DFT results

At the r²SCAN level, Fe3PtAs8 (P2/m) (remark: metallic, and in good metals electrons carry most of the heat) shows a B/G of 1.39, a speed of longitudinal sound waves of 5.16 km s⁻¹, a shear-wave speed c$_s$ of 3.13 km s⁻¹, an average acoustic velocity of 3.46 km s⁻¹, a characteristic Debye temperature Θ of 405 K and a minimum lattice contribution to the thermal conductivity of 0.98 W/m-K.

According to r²SCAN+rVV10, YTe$_3$ (Cmcm) has a plasma energy ħω_p of 6.02 eV, an rms band velocity at the Fermi level of 14.8 ×10⁵ m/s, a ρλ of 20.6 ×10⁻¹⁶ Ω m², an ω$_p$,min of 0.57 eV, a maximum plasma frequency of 7.50 eV and a ρλ along the most favorable axis of 13.4 ×10⁻¹⁶ Ω m².